DFT results

crystal	case	method	remark	result
MFM capacitor at V = 0 (film: Pca21 ZrO2 (001), both electrodes: MoN (0001) with Mo termination)	8 cation layers thick, NiAs-type MoN strained to match the film, single domain with abrupt interfaces, polarization relative to cubic fluorite, layers numbered along the polarization direction	r2SCAN+rVV10	not checked against measurements; the electrode is strained by up to 7.6%	density of states at the Fermi level in cation plane 7 0.0047 per eV per cation; density of states at the Fermi level in cation plane 8 0.11 per eV per cation
Mo/o-Hf0.5Zr0.5O2/Mo stack in short circuit ((001)-oriented Pca2_1 film, (110)-oriented metal)	8 cation planes thick, ordered alloy, bcc Mo strained to fit the film, abrupt single-domain model, polarization counted from cubic fluorite, with 1/2 O removed and 1/2 N added for each outermost cation at its top interface, polarized away from the top interface, planes counted from the interface that the polarization points away from	r2SCAN+rVV10	not checked against measurements	density of states at the Fermi level in cation plane 7 0.0084 per eV per cation; density of states at the Fermi level in cation plane 8 0.17 per eV per cation
wurtzite-phase GaN (0001) layer between two grounded N-terminated TiN (111) contacts	tFE = 8 cation layers, B1-TiN strained to the FE lattice, abrupt monodomain model, layer 1 at the interface P points away from	r2SCAN+rVV10	not checked against measurements; the electrode is strained by up to 6.6%; an electrode reconstructed	density of states at the Fermi level in cation plane 7 0.00060 per eV per cation; density of states at the Fermi level in cation plane 8 0.0046 per eV per cation
wurtzite-phase Al0.67Sc0.33N (0001) layer between two grounded Ti-terminated TiN (111) contacts	thickness 12 cation layers, zigzag-chain ordering of the minority cation, B1-TiN strained to the film's in-plane lattice, single domain, abrupt interfaces, P pointing from the first layer to the last	r2SCAN+rVV10	not checked against measurements; the electrode is strained by up to 5.6%	density of states at the Fermi level in cation plane 7 5e-06 per eV per cation; density of states at the Fermi level in cation plane 8 2.6e-05 per eV per cation; density of states at the Fermi level in cation plane 9 0.00020 per eV per cation; density of states at the Fermi level in cation plane 10 0.0010 per eV per cation; density of states at the Fermi level in cation plane 11 0.0070 per eV per cation; density of states at the Fermi level in cation plane 12 0.024 per eV per cation
W/o-Hf0.5Zr0.5O2/W stack in short circuit ((001)-oriented Pca2_1 film, (110)-oriented metal)	8 cation planes thick, ordered alloy, bcc W strained to fit the film, abrupt single-domain model, polarization counted from cubic fluorite, polarized from bottom to top, with one O moved from the film's outermost layer into the electrode at the top interface, one per 79 Å², neutral cell, planes counted from the interface that the polarization points away from	r2SCAN+rVV10	not checked against measurements	density of states at the Fermi level in cation plane 7 0.0074 per eV per cation; density of states at the Fermi level in cation plane 8 0.17 per eV per cation
a shorted capacitor of polar (Pca21) Hf0.5Zr0.5O2 (001) between Co-ended CoSi2(001) electrodes	8 cation planes thick, ordered alloy, fluorite-type CoSi2 strained to fit the film, abrupt single-domain model, polarization counted from cubic fluorite, polarized from bottom to top, with one O vacancy in the outermost layer at the bottom interface, one per 53 Å², neutral cell, planes counted from the interface that the polarization points away from	r2SCAN+rVV10	not checked against measurements; the electrode is strained by up to 5.1%	density of states at the Fermi level in cation plane 7 0.0071 per eV per cation; density of states at the Fermi level in cation plane 8 0.12 per eV per cation
a shorted capacitor of polar (Pca21) Hf0.5Zr0.5O2 (001) between Ti-ended TiN(111) electrodes	10 cation planes thick, ordered alloy, rock-salt TiN strained to fit the film, abrupt single-domain model, polarization counted from cubic fluorite, planes counted from the interface that the polarization points away from	r2SCAN+rVV10	not checked against measurements; the film became distorted at an interface	density of states at the Fermi level in cation plane 7 0.0016 per eV per cation; density of states at the Fermi level in cation plane 8 0.019 per eV per cation; density of states at the Fermi level in cation plane 9 0.066 per eV per cation; density of states at the Fermi level in cation plane 10 0.33 per eV per cation
shorted MIM capacitor with a wurtzite ZnO(0001) dielectric and Pd(111) electrodes	8 cation layers thick, fcc Pd strained to match the film, abrupt interfaces, single domain, layers numbered along the polarization direction	r2SCAN+rVV10	not checked against measurements	density of states at the Fermi level in cation plane 7 0.013 per eV per cation; density of states at the Fermi level in cation plane 8 0.045 per eV per cation
MFM capacitor of tetragonal (P4mm) PbTiO3 (001) with its TiN(001) top and bottom electrodes shorted	16 cation planes thick, ending in TiO2 below and PbO above, rock-salt TiN strained to fit the film, abrupt single-domain model, polarized away from the top interface, planes counted from the interface that the polarization points away from	r2SCAN+rVV10	not checked against measurements; the electrode is strained by up to 8.1%	density of states at the Fermi level in cation plane 7 0.0038 per eV per cation; density of states at the Fermi level in cation plane 8 0.35 per eV per cation; density of states at the Fermi level in cation plane 9 0.0047 per eV per cation; density of states at the Fermi level in cation plane 10 0.46 per eV per cation; density of states at the Fermi level in cation plane 11 0.0059 per eV per cation; density of states at the Fermi level in cation plane 12 0.59 per eV per cation
a shorted capacitor of tetragonal (P4mm) PbTiO3 (001) between RuO2-ended SrRuO3(001) electrodes	17 cation planes thick, ending in PbO, cubic perovskite SrRuO3 strained to fit the film, abrupt single-domain model, with Ba in place of all the outermost cations at its top interface, polarized away from the top interface, planes counted from the interface that the polarization points away from	r2SCAN+rVV10	not checked against measurements	density of states at the Fermi level in cation plane 7 1e-06 per eV per cation; density of states at the Fermi level in cation plane 8 2.6e-07 per eV per cation; density of states at the Fermi level in cation plane 9 1.5e-07 per eV per cation; density of states at the Fermi level in cation plane 10 1.9e-06 per eV per cation; density of states at the Fermi level in cation plane 11 9.6e-07 per eV per cation; density of states at the Fermi level in cation plane 12 4.5e-05 per eV per cation
polar o-phase (Pca21) Hf0.5Zr0.5O2(001) capacitor with NiO2-terminated LaNiO3(001) top and bottom electrodes shorted together	8 cation planes thick, ordered alloy, cubic perovskite LaNiO3 strained to fit the film, abrupt single-domain model, polarization counted from cubic fluorite, planes counted from the interface that the polarization points away from	r2SCAN+rVV10	not checked against measurements; the electrode is strained by up to 6.2%; an electrode reconstructed	density of states at the Fermi level in cation plane 7 0.0022 per eV per cation; density of states at the Fermi level in cation plane 8 0.016 per eV per cation
(001)-oriented LaNiO3/P4mm-BaTiO3/LaNiO3 heterostructure with NiO2-terminated electrodes under short-circuit boundary conditions	17 cation planes thick, ending in BaO, cubic perovskite LaNiO3 strained to fit the film, abrupt single-domain model, planes counted from the interface that the polarization points away from	r2SCAN+rVV10	not checked against measurements	density of states at the Fermi level in cation plane 7 2.1e-05 per eV per cation; density of states at the Fermi level in cation plane 8 4.2e-05 per eV per cation; density of states at the Fermi level in cation plane 9 2.1e-06 per eV per cation; density of states at the Fermi level in cation plane 10 4.8e-05 per eV per cation; density of states at the Fermi level in cation plane 11 2.4e-06 per eV per cation; density of states at the Fermi level in cation plane 12 0.00035 per eV per cation
short-circuited Ru/wz-ZnO/Ru heterostructure with all layers (0001)-oriented	8 cation planes thick, hcp Ru strained to fit the film, abrupt single-domain model, planes counted from the interface that the polarization points away from	r2SCAN+rVV10	not checked against measurements	density of states at the Fermi level in cation plane 7 0.017 per eV per cation; density of states at the Fermi level in cation plane 8 0.094 per eV per cation
wurtzite-phase Ga0.67Sc0.33N (0001) layer between two grounded N-terminated TaN (111) contacts	thickness 8 cation layers, zigzag-chain ordering of the minority cation, B1-TaN strained to the film's in-plane lattice, single domain, abrupt interfaces, P pointing from the first layer to the last	r2SCAN+rVV10	not checked against measurements; the electrode is strained by up to 6.5%; an electrode reconstructed	density of states at the Fermi level in cation plane 7 0.0012 per eV per cation; density of states at the Fermi level in cation plane 8 0.013 per eV per cation
short-circuited Ag(001)/KNbO3(001)/Ag(001) capacitor with a tetragonal P4mm film	16 cation planes thick, ending in NbO2 below and KO above, fcc Ag strained to fit the film, abrupt single-domain model, polarized toward the top interface, planes counted from the interface that the polarization points away from	r2SCAN+rVV10	not checked against measurements	density of states at the Fermi level in cation plane 7 0.0034 per eV per cation; density of states at the Fermi level in cation plane 8 2.3e-05 per eV per cation; density of states at the Fermi level in cation plane 9 4.9e-05 per eV per cation; density of states at the Fermi level in cation plane 10 3.9e-07 per eV per cation; density of states at the Fermi level in cation plane 11 9.3e-06 per eV per cation; density of states at the Fermi level in cation plane 12 1.8e-07 per eV per cation
wurtzite AlN(0001) capacitor with shorted MoSi2(110) electrodes	8 cation planes thick, tetragonal MoSi2 strained to fit the film, abrupt single-domain model, planes counted from the interface that the polarization points away from	r2SCAN+rVV10	not checked against measurements; an electrode reconstructed	density of states at the Fermi level in cation plane 7 0.0063 per eV per cation; density of states at the Fermi level in cation plane 8 0.021 per eV per cation
slab of Pca2_1 ZrO2(001) in contact on both sides with the Ni face of short-circuited NiSi2(001) electrodes	8 cation planes thick, fluorite-type NiSi2 strained to fit the film, abrupt single-domain model, polarization counted from cubic fluorite, planes counted from the interface that the polarization points away from	r2SCAN+rVV10	not checked against measurements; the electrode is strained by up to 5.8%	density of states at the Fermi level in cation plane 7 0.0051 per eV per cation; density of states at the Fermi level in cation plane 8 0.065 per eV per cation
MFM capacitor of tetragonal (P4mm) BaTiO3 (001) with its TiN(001) top and bottom electrodes shorted	17 cation planes thick, ending in TiO2, rock-salt TiN strained to fit the film, abrupt single-domain model, planes counted from the interface that the polarization points away from	r2SCAN+rVV10	not checked against measurements; the electrode is strained by up to 6.1%	density of states at the Fermi level in cation plane 7 0.10 per eV per cation; density of states at the Fermi level in cation plane 8 0.0016 per eV per cation; density of states at the Fermi level in cation plane 9 0.15 per eV per cation; density of states at the Fermi level in cation plane 10 0.0028 per eV per cation; density of states at the Fermi level in cation plane 11 0.28 per eV per cation; density of states at the Fermi level in cation plane 12 0.0048 per eV per cation
(001)-oriented SrRuO3/P4mm-BaTiO3/SrRuO3 heterostructure with RuO2-terminated electrodes under short-circuit boundary conditions	17 cation planes thick, ending in BaO, cubic perovskite SrRuO3 strained to fit the film, abrupt single-domain model, with Ca in place of all the outermost cations at its top interface, polarized toward the top interface, planes counted from the interface that the polarization points away from	r2SCAN+rVV10	not checked against measurements	density of states at the Fermi level in cation plane 7 7.8e-07 per eV per cation; density of states at the Fermi level in cation plane 8 1.1e-06 per eV per cation; density of states at the Fermi level in cation plane 9 1.5e-07 per eV per cation; density of states at the Fermi level in cation plane 10 1.8e-05 per eV per cation; density of states at the Fermi level in cation plane 11 1.9e-06 per eV per cation; density of states at the Fermi level in cation plane 12 0.00031 per eV per cation
wurtzite-phase AlN (0001) layer between two grounded Ti-terminated TiN (111) contacts	tFE = 8 cation layers, B1-TiN strained to the FE lattice, abrupt monodomain model, layer 1 at the interface P points away from	r2SCAN+rVV10	not checked against measurements	density of states at the Fermi level in cation plane 7 0.0014 per eV per cation; density of states at the Fermi level in cation plane 8 0.0038 per eV per cation
short-circuited Fe(001)/BaTiO3(001)/Fe(001) capacitor with a tetragonal P4mm film	17 cation planes thick, ending in BaO, bcc Fe strained to fit the film, abrupt single-domain model, planes counted from the interface that the polarization points away from	r2SCAN+rVV10	not checked against measurements	density of states at the Fermi level in cation plane 7 0.0027 per eV per cation; density of states at the Fermi level in cation plane 8 0.27 per eV per cation; density of states at the Fermi level in cation plane 9 0.0045 per eV per cation; density of states at the Fermi level in cation plane 10 0.46 per eV per cation; density of states at the Fermi level in cation plane 11 0.0074 per eV per cation; density of states at the Fermi level in cation plane 12 0.72 per eV per cation
a shorted capacitor of wurtzite AlN (0001) between O-ended IrO2(100) electrodes	8 cation planes thick, rutile IrO2 strained to fit the film, single domain, planes counted from the interface that the polarization points away from	r2SCAN+rVV10	not checked against measurements; an electrode reconstructed; an interface reacted	density of states at the Fermi level in cation plane 7 0.0020 per eV per cation; density of states at the Fermi level in cation plane 8 0.0079 per eV per cation
Ir/o-Hf0.5Zr0.5O2/Ir stack in short circuit ((001)-oriented Pca2_1 film, (110)-oriented metal)	8 cation planes thick, ordered alloy, fcc Ir strained to fit the film, abrupt single-domain model, polarization counted from cubic fluorite, polarized from bottom to top, with one O moved from the film's outermost layer into the electrode at the top interface, one per 79 Å², neutral cell, planes counted from the interface that the polarization points away from	r2SCAN+rVV10	not checked against measurements; an electrode reconstructed; the defect is spread over several sites	density of states at the Fermi level in cation plane 7 0.0042 per eV per cation; density of states at the Fermi level in cation plane 8 0.084 per eV per cation
shorted MIM capacitor with a wurtzite AlN(0001) dielectric and Al(111) electrodes	8 cation planes thick, fcc Al strained to fit the film, abrupt single-domain model, polarized from bottom to top, with one N moved from the film's outermost layer into the electrode at the bottom interface, one per 58 Å², neutral cell, planes counted from the interface that the polarization points away from	r2SCAN+rVV10	not checked against measurements; an electrode reconstructed	density of states at the Fermi level in cation plane 7 0.0041 per eV per cation; density of states at the Fermi level in cation plane 8 0.028 per eV per cation